Simulation summary

co-substituted antipolar Pbca-ZrO<sub>2</sub> with V at a cation fraction of 3.12% and N at an anion fraction of 1.56%, zero pressure, one Zr<sub>31</sub>VO<sub>63</sub>N SQS / r2SCAN+rVV10 (remark: not checked against measurements) / computed E<sub>gap</sub> (counting any defect levels): 2.6 eV
Li/Si co-doped zinc-blende AlN (12.5% Li and 25% Si, as fractions of cation sites), zero pressure, one Al<sub>30</sub>Si<sub>12</sub>Li<sub>6</sub>N<sub>48</sub> SQS / DFT-PBEsol (remark: the same calculation in HSE06 missed its lab check) / computed E<sub>gap</sub> (counting any defect levels): 1.0 eV
Pca21-phase HfO<sub>2</sub> doped with 6.25% Y and 6.25% Gd (cation-site basis) and containing 3.12% compensating O vacancies (O-site basis), 0 GPa, one Hf<sub>28</sub>Y<sub>2</sub>Gd<sub>2</sub>O<sub>62</sub> quasirandom supercell, lowest of the unconstrained ferroelectric switching paths found, 32 formula units / HSE06 on r2SCAN+rVV10 geometries (remark: 4f levels left out) / computed E<sub>gap</sub> (at the transition state): 5.6 eV
AbC–AbbA-stacked parallel van der Waals heterobilayer of GaSe-type AlSe on PtSe<sub>2</sub>, registry given bottom first, anions in caps, strained to a shared lattice constant a / HSE06 on r2SCAN+rVV10 geometries (remark: not checked against measurements) / computed E<sub>gap</sub>: 1.8 eV
anatase TiO<sub>2</sub> co-doped with 2 In and 1 W on Ti sites per 16 formula units, lowest-energy configuration found, zero stress, space group C2 / DD-PBE0 on r2SCAN+rVV10 geometries (remark: not checked against measurements) / computed E<sub>gap</sub>: 3.6 eV
bilayer of H-WSTe (S-W-Te from the bottom) on H-WSTe (Te-W-S from the bottom) in AbA CbC stacking, stacking written from the bottom layer up, anion sites capitalized / HSE06 on r2SCAN+rVV10 geometries (remark: not checked against measurements) / computed E<sub>gap</sub>: 0.9 eV
polar orthorhombic (Pca21) ZrO2 with N on 3.12% of the anion sites and compensating vacancies on 1.56% of the O sites, (001) film at 0% biaxial strain, Zr32O61N2 cell, lowest unconstrained path found for polarization reversal in 32 formula units / HSE06 on r2SCAN+rVV10 geometries / computed E<sub>gap</sub> (at the transition state): 4.8 eV
ZnO with 4.17% cation-site Sn doping compensated by 4.17% cation-site vacancies in the layered-hexagonal (h-BN-type) phase, layers held planar, zero pressure, one Zn<sub>44</sub>Sn<sub>2</sub>O<sub>48</sub> SQS / HSE06 on r2SCAN+rVV10 geometries (remark: this method missed its lab check) / computed E<sub>gap</sub> (counting any defect levels): 2.5 eV
monolayer GaSe-type AlSe on a polar monolayer of α-In2Se3-type Ga2Se3, 1×1 on 1×1 cells, the polar layer strained to fit, the polar layer's dipole away from GaSe-type AlSe, which lies on its sixfold side / HSE06 on r2SCAN+rVV10 geometries (remark: not checked against measurements) / computed E<sub>gap</sub>: 1.6 eV
B/Lu co-doped rocksalt AlN with 16.7% B and 16.7% Lu on the cation sites, zero pressure, one Al<sub>32</sub>B<sub>8</sub>Lu<sub>8</sub>N<sub>48</sub> SQS / DFT-PBEsol (remark: the same calculation in HSE06 missed its lab check) / computed E<sub>gap</sub> (counting any defect levels): 2.3 eV
polar orthorhombic (Pca21) ZrO2 with La on 6.25% of the cation sites and compensating vacancies on 1.56% of the O sites, (111) film at -1% biaxial strain, one quasi-random Zr30La2O63 cell, uniform polarization reversal through the tetragonal structure / HSE06 on r2SCAN+rVV10 geometries / computed E<sub>gap</sub> (at the transition state): 5.0 eV
layered hexagonal (held flat) AlN with Mg on 8.33% of the cation sites and Zr on 8.33% of the cation sites, clamped to the wurtzite phase's (0001) plane at 0% biaxial strain, one quasi-random Al40Mg4Zr4N48 cell / DFT-PBEsol (remark: the same calculation in HSE06 missed its lab check) / computed E<sub>gap</sub> (counting any defect levels): 1.6 eV